DFT results

- titanium oxide Ti$_3$O (P312), (11-23) facet, top layer 3 Ti, then 2 O: r2SCAN outer atoms move out from slab middle (Ti) -0.09 Å
- Mg$_2$In intermetallic (P-62m), (10-10) facet, top layer Mg, then In, Mg and Mg$_2$In: r2SCAN outer atoms move out from slab middle (Mg) -0.03 Å
- chromium selenide Cr$_5$Se$_8$ (C2/m), (11-1) facet, top layer Se, then Se, Cr, Cr and 2 Se: r2SCAN outer atoms move out from slab middle (Se) 0.05 Å
- Sc$_2$RuIn intermetallic (P4/mmm), (100) facet, top layer half a layer of Sc, then RuIn: r2SCAN outer atoms move out from slab middle (Sc) -0.19 Å
- CrB-type LaGa (Cmcm), (110) surface, ending in La over Ga: r2SCAN outer atoms move out from slab middle (La) -0.34 Å
- K$_4$B$_{10}$O$_{19}$H$_4$ (110) (C2/c), top layer half a layer of O, then H, O (out of B$_2$O$_5$), B (out of KB$_2$OH), O (out of 3 O), half a layer of B, 2 O (out of 3 O), KBOH (out of KB$_2$OH), B$_2$O$_4$ (out of B$_2$O$_5$), BH, B, half a layer of O and K$_2$BO$_3$: r2SCAN outer atoms move out from slab middle (O) 0.27 Å
- C$_2$H$_8$Cl$_2$CuN$_4$ (001) (C2/c), top layer NCl, then Cu: r2SCAN+rVV10 outer atoms move out from slab middle (Cl) 0.00 Å, outer atoms move out from slab middle (N) -0.19 Å
- NaYPO$_4$F (001) (C2/m), top layer half a layer of Na$_2$O$_2$, then PO: r2SCAN outer atoms move out from slab middle (Na) -0.18 Å, outer atoms move out from slab middle (O) 0.06 Å
- ThPSe (001) (P4/nmm), top layer Se, then Th: r2SCAN outer atoms move out from slab middle (Se) 0.06 Å
- La$_5$Pb$_3$ intermetallic (P6$_3$/mcm), (0001) facet, top layer half a layer of La, then La$_3$Pb$_3$: r2SCAN outer atoms move out from slab middle (La) -0.21 Å
- strontium calcium iridium oxide Sr$_3$CaIr$_2$O$_9$ (P2$_1$/c), (100) facet, top layer half a layer of Ca, then O and Sr: r2SCAN outer atoms move out from slab middle (Ca) -0.15 Å
- Ca$_2$PdZn$_2$ intermetallic (Immm), (001) facet, top layer Ca, then PdZn$_2$: r2SCAN outer atoms move out from slab middle (Ca) -0.16 Å
- Y3InO6 (R-3), (10-11) surface, ending in half a plane of In over YO: r2SCAN outer atoms move out from slab middle (In) -0.47 Å
- iron aluminum boride Fe$_3$Al$_2$B$_2$ (P2/m), (001) facet, top layer Al, then Fe: r2SCAN outer atoms move out from slab middle (Al) -0.19 Å
- calcium bismuth oxide Ca$_2$BiO$_4$ (Fd-3m), (311) facet, top layer O (out of 4 O), then half a layer of Ca, 3 O (out of 4 O) and Bi: r2SCAN outer atoms move out from slab middle (O) 0.03 Å
- SrPdIn intermetallic (Pnma), (001) facet, top layer In, then Pd: r2SCAN outer atoms move out from slab middle (In) -0.18 Å
- In$_6$Bi intermetallic (R-3), (11-20) facet, top layer In, then In and In: r2SCAN outer atoms move out from slab middle (In) -0.36 Å
- BiCa$_4$PO (100) (I4mm), top layer BiCa4PO, then BiCa4PO: r2SCAN outer atoms move out from slab middle (Bi) 0.17 Å, outer atoms move out from slab middle (P) -0.39 Å, outer atoms move out from slab middle (O) -0.05 Å
- CoSO$_4$ (cobalt sulphate) (Cmcm), (110) facet, top layer O, then S and 2 O: r2SCAN+U outer atoms move out from slab middle (O) -0.06 Å
- nickel antimonide Ni$_3$Sb (Pmmn), (100) facet, top layer Ni$_3$Sb, then Ni$_3$Sb: r2SCAN outer atoms move out from slab middle (Ni) -0.08 Å, outer atoms move out from slab middle (Sb) 0.15 Å
- TiP$_2$S$_6$ (110) (Fdd2), top layer P, then half a layer of S, 3 S and P: r2SCAN outer atoms move out from slab middle (P) 0.42 Å
- melilite-type Be$_2$LiNa$_2$F$_7$ (101), top layer F (out of 3 F), then Na, 2 F (out of 3 F) and Be: r2SCAN outer atoms move out from slab middle (F) 0.06 Å
- hafnium cobalt silicide Hf$_2$Co$_3$Si$_4$ (Pbcn), (110) facet, top layer Hf, then Si: r2SCAN outer atoms move out from slab middle (Hf) -0.16 Å
- Ni$_3$Pd$_7$ intermetallic (C2/m), (010) facet, top layer Ni$_3$Pd$_7$, then Ni$_3$Pd$_7$: r2SCAN outer atoms move out from slab middle (Ni) -0.14 Å, outer atoms move out from slab middle (Pd) 0.05 Å